Simulation summary

* Y$_{3}$Co in Pnma: MS1 calculated band gap 0.0 eV [experiment: band gap 0 eV (a metal, no gap)]
* Mg$_{3}$PdZn(001) in C2/m, 11.3 Å slab: PBEsol calculated band gap 0.0 eV
* hexagonal chromium heminitride(10$\bar{1}$0), 4.1 Å slab: HSE06 calculated band gap 0.0 eV [experiment: bulk Cr2N (P-31m): band gap 0 eV (metallic, no gap)]
* Sc2Pt4Zn3 in C2/m: r2SCAN calculated band gap 0.0 eV
* BaAu$_{5}$(10$\bar{1}$0) in P6/mmm, 16.0 Å slab: HISS calculated band gap 0.0 eV [experiment: bulk BaAu5 (P6/mmm): band gap 0 eV (a metal, no gap)]
* MgCu$_{2}$Se$_{2}$(10$\bar{1}$1) in R$\bar{3}$m, 10.0 Å slab: PBEsol calculated band gap 0.4 eV
* LaZr2Ga2 in I4/mmm, (100) surface, 4.3 Å film: r2SCAN calculated band gap 0.0 eV
* KNa$_{2}$Ga$_{3}$Te$_{6}$ in C2/m: OFR2 calculated band gap 0.0 eV